| Formula | Space group | Functional | Remark | Result |
|---|---|---|---|---|
| Ba2MgPt4Ga3 | P-4m2 | r²SCAN | - | reflectance dip wavelength 670 nm; reflectivity at the dip 56 % |
| Br$_6$InNaTl$_2$ | #148 | r²SCAN+rVV10 | - | valence-band hole effective mass within the ab plane 2.6 m₀; hole effective mass along the c axis 2.8 m₀ |
| Al$_2$Pt$_2$Ti | #59 | r²SCAN | - | calculated band gap 0.00 eV |
| NpP$_4$S$_{12}$ | #88 | r²SCAN | - | number of electrons in occupied 6d states per Np atom 2.2; number of electrons in occupied 5f states per Np atom 3.9; band center ε_5f − E$_{VBM}$ of occupied Np states -0.66 eV; number of electrons in occupied 3p states per P atom 2.8; number of electrons in occupied 3p states per S atom 4.4; band center ε_3p − E$_{VBM}$ of occupied S states -2.40 eV |
| F$_2$NiTe | #166 | r²SCAN+U+rVV10 | - | formation energy per atom -1.48 eV/atom |
| In$_5$Zr | #8 | r²SCAN | elastically unstable | elastic modulus c$_{46}$ -13.3 GPa |
| Sc$_6$SiZn$_{23}$ | #225 | r²SCAN | metallic, and in good metals electrons carry most of the heat | B/G 1.96; speed of longitudinal sound waves 4.97 km s⁻¹; transverse speed of sound 2.74 km s⁻¹; v$_m$ 3.05 km s⁻¹; characteristic Debye temperature Θ 364 K; lower limit of lattice thermal conductivity 0.93 W m⁻¹ K⁻¹ |
| IrNbNiRh | #47 | r²SCAN | - | real part of the dielectric function at 633 nm 13; Im(ε) at 633 nm 49 |
| InLa$_3$Te$_6$ | #36 | r²SCAN+rVV10 shifted to the HSE06 gap | - | calculated optical absorption onset relative to E$_g$ 0.26 eV; direct absorption onset at α = 10 μm⁻¹ 2.42 eV; optical absorption coefficient for vertical transitions at a wavelength of 589 nm 5.5 per μm; theoretical maximum power conversion efficiency of a 0.5 μm thick solar cell from direct absorption 21.8 % |
| AuRbTe$_3$Zr | #11 | r²SCAN+rVV10 | - | average Bader volume of Rb 28.2 Å³; average Bader volume of Au 24.4 Å³; average Bader volume of Zr 14.8 Å³; average Bader volume of Te 40.7 Å³ |
| LaBiCu2O2Te2 | P4mm | r²SCAN | - | band gap pressure coefficient 65.9 meV/GPa; calculated bandgap volume deformation potential α$_V$ -4.64 eV; calculated direct band gap deformation potential ∂E$_g$,dir/∂ln V -4.94 eV; bulk modulus B 70.4 GPa |
| AsNb$_2$Pd$_8$ | #71 | r²SCAN | - | Drude plasma frequency 3.03 eV; Fermi velocity v$_F$ (rms) 3.41 ×10⁵ m/s; product of electrical resistivity ρ and carrier mean free path λ 19.3 ×10⁻¹⁶ Ω m²; minimum plasma frequency 1.86 eV; largest principal plasma frequency 4.01 eV; ρ$_{0λ}$ along the best axis 11.3 ×10⁻¹⁶ Ω m² |
| BaCaMo2O8 | I-4m2 | r²SCAN | - | average partial charge on barium by Bader partitioning 1.66 e; average partial charge on calcium by Bader partitioning 1.71 e; average partial charge on molybdenum by Bader partitioning 2.69 e; average partial charge on oxygen by Bader partitioning -1.09 e |
| C18H15FO | Pc | r²SCAN+rVV10 | - | VB1–VB2 splitting 0.00 eV |
| AuMg$_4$Pd$_2$Rh | #166 | r²SCAN | - | interband part of Im ε(ω) at a photon energy of 3 eV 7.6; interband part of Im ε(ω) at a photon energy of 5 eV 3.3 |
| Mo$_3$Nb$_2$Ta | #123 | r²SCAN | - | bulk modulus B 231 GPa |
| Br$_8$Hg$_2$PdTl$_2$ | #12 | r²SCAN+rVV10 | - | volume 29.9 Å3/atom |
| N$_2$SrZn$_2$ | #12 | r²SCAN | - | band gap pressure coefficient 42.1 meV/GPa; calculated bandgap volume deformation potential α$_V$ -4.97 eV; calculated direct band gap deformation potential ∂E$_g$,dir/∂ln V -4.97 eV; bulk modulus B 118 GPa |
| NaSH·H$_2$O | #12 | r²SCAN+rVV10 | - | electron effective mass m$_n$* (density of states) 0.44 m₀; electron effective density of states (Nc) at 300 K 7.3e+18 cm⁻³; energy separation between the two lowest conduction bands 1.34 eV; hole effective mass 5.2 m₀; m$_h$* (DOS) 8.5 m₀; effective density of states in the valence band at 300 K 6.2e+20 cm⁻³ |
| Mo$_2$RuTe$_4$ | #2 | r²SCAN+rVV10 | - | elastic modulus c$_{24}$ -1.8 GPa; elastic modulus c$_{25}$ 2.8 GPa; elastic modulus c$_{26}$ -5.8 GPa; elastic modulus c$_{34}$ -0.3 GPa; elastic modulus c$_{35}$ -11.8 GPa; elastic modulus c$_{36}$ 1.7 GPa |
| PrTbO2Br2 | P4mm | HSE06 | 4f levels left out | calculated band gap 5.45 eV |
| Ru$_3$Sc$_2$Si$_3$Zr | #38 | r²SCAN | - | elastic modulus c$_{11}$ 226 GPa; elastic modulus c$_{12}$ 123 GPa; elastic modulus c$_{13}$ 138 GPa; elastic modulus c$_{22}$ 336 GPa; elastic modulus c$_{23}$ 104 GPa; elastic modulus c$_{33}$ 327 GPa |
| Fe2F5·2H2O | C2/c | r²SCAN+U | - | bulk modulus B 59 GPa |
| AsCa$_3$N | #221 | HSE06 | - | calculated lowest direct bandgap 1.50 eV; calculated energy gap including spin-orbit interaction 1.46 eV |